DFT results

Ge4Si (C2/m) was studied in HSE06@PBE, where its computed largest E$_g$ near the Fermi energy equals 0.928 eV and its computed gap between the highest occupied and lowest unoccupied levels equals 0.928 eV. Measurements on Ge0.8Si0.2 (alloy, Fd-3m) find a band gap of 0.86 eV (single crystal).

Within HSE06 hybrid DFT, Pb substituting for Mg in RbMgCl3 (Pm-3m) (1 in 7) is found to have a computed largest E$_g$ near the Fermi energy of 5.543 eV and a computed gap between the highest occupied and lowest unoccupied levels of 5.543 eV.

Within HISS, a 2D sheet of TiS$_2$I$_2$ is found to have a computed largest E$_g$ near the Fermi energy of 2.153 eV and a computed gap between the highest occupied and lowest unoccupied levels of 2.153 eV.

A Se substitutional on Cl (1-fold site) in diaboleite (H$_4$Pb$_2$CuO$_4$Cl$_2$) (1 out of 4) was studied in DFT (PBEsol) (remark: doubtful), where its computed largest E$_g$ near the Fermi energy equals 1.229 eV.